polar Pca2₁ Hf0.5Zr0.5O2 containing Y on 6.25% of cation sites together with compensating O-site vacancies on 1.56% of O sites, stress-free, one quasi-random Hf15Zr15Y2O63 cell, uniform polarization reversal through the tetragonal structure / LDA (remark: not checked against measurements) / activation barrier for ferroelectric switching: 39.4 meV per formula unit / energy difference between the reversed and initial states at fixed dopant positions: 14.9 meV per formula unit / P_s = ΔP/2 along the c axis: 51.2 μC/cm²
clean W(110) surface, C atom (in C5MoO5; bonded to O and Mo, and to 3 W of the surface; one of 2 alike) of reacted Mo(CO)6 (split into C5MoO5 (on W) and CO (on W)), coverage 0.88 per nm² / r²SCAN on r²SCAN+rVV10 geometries (remark: other products may be lower) / atoms-in-molecules (AIM) charge on C in the ground state: -0.19 e / Bader atomic charge q(C) in the core-hole final state, hole charge counted: -0.74 e / adsorbate Bader electron gain in the core-hole state (overstates charge transfer): 1.11
the gas-phase reaction RhCl(CO)2 → RhCl(CO) + CO / a collision-limit estimate on PBE0-D3(BJ) with Lindemann falloff (remark: not checked against measurements; spin-orbit coupling is treated only roughly; the products need a change of spin) / decadic logarithm of the maximum rate coefficient in s⁻¹ at 300 °C in 100 Pa of N2: -2.8
product complex of the gas-phase reaction Si(CH3)3(N(CH3)2) + Si(OH)3(Si(OH)3) → Si(CH3)3(Si(OH)3) + Si(OH)3(N(CH3)2), singlet; second reactant: a molecular model of an oxygen vacancy, which is an Si-Si bond; surface modeled: silica / PW6B95-D3(BJ)//ωB97X-D3(BJ) (remark: not checked against measurements) / H_rel (298 K, separated reactants as zero): -67.5 kJ/mol